DFT results

With HSE06, we obtain for La on Hf's site next to a vacancy of O in monoclinic HfO2 (P21/c) (charge 0, spin 1/2, on the O site with 3 Hf at a mean 2.08 Å, about C1 symmetry, nucleus: Hf with 6 O at 2.01 to 2.24 Å, 3.57 Å from the atom with the most spin) (remark: hardly checked against measurements for such a metal; the orbital term is left out, and may be large; the isotropic part lacks core polarization) an A_iso(¹⁷⁷Hf) of 110 MHz and an axial part (A∥ − A_iso)/2 of the ¹⁷⁷Hf hyperfine tensor of 12.8 MHz.